Simulation summary

At the r2SCAN level, NaSnS2(10-14) surface (space group R-3m, No. 166) (top layer NaSnS2, then NaSnS2) shows a WF of 4.26 eV.
According to r2SCAN, an isolated Au impurity in CuAu-I-type MnIr (remark: it replaces Ir) has a dissolution energy at saturation of 0.40 eV and a volume change ΔV of 5.2 Å³ per solute atom.
At the r2SCAN+rVV10 level, ordered Hg0.5Cd0.5Te(112) surface (space group P-4m2, No. 115) (top layer HgCdTe2, then HgCdTe2, from the bulk band edges) shows an IP of 5.23 eV.
At the r2SCAN with HSE06 band edges level, the Li_i defect in ZrF4 (space group P21/c, No. 14) (remark: further charges may be stable) shows a 300 K emission peak width (FWHM) for capture of a VBM hole by the 0 charge state of 0.77 eV.
According to r2SCAN+rVV10, the (0001) surface of BaCa2P2 (space group P-3m1) (ending in Ca over P, from the bulk band edges) has an IP of 3.18 eV.
According to r2SCAN, the (010) surface of Y4GeSi3 (space group Pmm2) (ending in Y2GeSi over Y2Si2) has a WF of 3.76 eV.
At the r2SCAN+rVV10 with HSE06 band edges level, P vacancy in K3Na2SnP3 (space group Cmce) (site 16g at 0.16 0.22 0.6, in the growth that favours it most) (remark: further charges may be stable) shows a defect formation energy of the +3 charge state for E_F at the valence band edge of 0.00 eV, a defect formation energy of the +2 charge state for E_F at the valence band edge of -0.42 eV, a defect formation energy of the +1 charge state for E_F at the valence band edge of -0.41 eV, a defect formation energy of the 0 charge state for E_F at the valence band edge of 1.04 eV and a defect formation energy of the -1 charge state for E_F at the valence band edge of 3.11 eV.
At the r2SCAN level, the neutral V_Ru defect in hexagonal Laves phase ScRu2 (site 6h at 0.83 0.66 0.25, Ru-rich) shows a formation energy before geometry optimization of 1.91 eV and a change in total magnetic moment of 0.0 μ_B.
At the r2SCAN+U level, K2NaMnO4(001) surface (space group Fddd, No. 70) (top layer K, then Na) shows an E_surf of 0.47 J/m^2.
At the r2SCAN+rVV10 level, PbV2O6 (space group C2/m) shows an E_exfol of 49.2 meV/Å^2, an energy of exfoliation of 77 meV atom⁻¹ and an exfoliation energy E_exf with the layer frozen at its bulk geometry of 67.9 meV/Å^2.
According to r2SCAN, LaPdAl4(010) surface (space group Cmcm, No. 63) (top layer half a layer of Al, then Al) has an isotropic surface stress f (tensile positive) of -0.1 N/m.
At the r2SCAN+rVV10 level, Sr2CoRhSi2 (space group P-4m2, No. 115) shows a formation energy from the elements of -0.61 eV/atom.